Simulation summary

crystal & symmetry & theory & result \\
\hline
NiPtTaTi & P4mm, #99 & r2SCAN & mean atoms-in-molecules (AIM) charge on Ti 1.35 e; mean atoms-in-molecules (AIM) charge on Ta 0.45 e; mean atoms-in-molecules (AIM) charge on Ni -0.52 e; mean atoms-in-molecules (AIM) charge on Pt -1.28 e \\
Ba$_{3}$Cu$_{2}$Mg$_{2}$P$_{4}$ & P$\bar{3}$m1, #164 & r2SCAN & mean atoms-in-molecules (AIM) charge on Ba 1.32 e; mean atoms-in-molecules (AIM) charge on Mg 1.60 e; mean atoms-in-molecules (AIM) charge on Cu 0.00 e; mean atoms-in-molecules (AIM) charge on P -1.79 e \\
Ba2ZnAl7 & P-4m2 & r2SCAN & mean atoms-in-molecules (AIM) charge on Ba 1.14 e; mean atoms-in-molecules (AIM) charge on Zn -0.66 e; mean atoms-in-molecules (AIM) charge on Al -0.23 e \\
CeMoO$_{6}$Pa & P$\bar{3}$1c, #163 & r2SCAN+U & mean atoms-in-molecules (AIM) charge on Ce 2.46 e; mean atoms-in-molecules (AIM) charge on Pa 2.92 e; mean atoms-in-molecules (AIM) charge on Mo 2.02 e; mean atoms-in-molecules (AIM) charge on O -1.23 e \\
C$_{10}$H$_{9}$AgF$_{3}$N$_{3}$O$_{3}$S & P$\bar{1}$, #2 & r2SCAN+rVV10 & mean atoms-in-molecules (AIM) charge on Ag 0.71 e; mean atoms-in-molecules (AIM) charge on C 0.50 e; mean atoms-in-molecules (AIM) charge on O -1.40 e; mean atoms-in-molecules (AIM) charge on N -1.33 e; mean atoms-in-molecules (AIM) charge on H 0.12 e; mean atoms-in-molecules (AIM) charge on S 3.50 e \\
Lu2MnS4 & Fd-3m & r2SCAN & mean atoms-in-molecules (AIM) charge on Lu 2.00 e; mean atoms-in-molecules (AIM) charge on Mn 1.29 e; mean atoms-in-molecules (AIM) charge on S -1.32 e \\
F$_{13}$Rb$_{5}$Zr$_{2}$ & C2/m, #12 & r2SCAN & mean atoms-in-molecules (AIM) charge on Rb 0.92 e; mean atoms-in-molecules (AIM) charge on Zr 2.88 e; mean atoms-in-molecules (AIM) charge on F -0.80 e \\
Er$_{5}$Sb$_{3}$ & Pnma, #62 & r2SCAN+rVV10 & mean atoms-in-molecules (AIM) charge on Er 1.20 e; mean atoms-in-molecules (AIM) charge on Sb -1.96 e \\
BaBiNO$_{5}$ & Cm, #8 & r2SCAN & mean atoms-in-molecules (AIM) charge on Ba 1.66 e; mean atoms-in-molecules (AIM) charge on Bi 1.83 e; mean atoms-in-molecules (AIM) charge on N 0.89 e; mean atoms-in-molecules (AIM) charge on O -0.88 e \\
AcBiCs$_{2}$S$_{4}$ & P2/m, #10 & r2SCAN+rVV10 & mean atoms-in-molecules (AIM) charge on Cs 0.79 e; mean atoms-in-molecules (AIM) charge on Bi 1.37 e; mean atoms-in-molecules (AIM) charge on Ac 2.06 e; mean atoms-in-molecules (AIM) charge on S -1.25 e \\
F$_{6}$GeZn & R$\bar{3}$, #148 & r2SCAN & mean atoms-in-molecules (AIM) charge on Zn 1.58 e; mean atoms-in-molecules (AIM) charge on Ge 2.83 e; mean atoms-in-molecules (AIM) charge on F -0.74 e \\
Mg$_{5}$TiZn$_{6}$ & Cmmm, #65 & r2SCAN & mean atoms-in-molecules (AIM) charge on Mg 1.55 e; mean atoms-in-molecules (AIM) charge on Ti 1.10 e; mean atoms-in-molecules (AIM) charge on Zn -1.47 e \\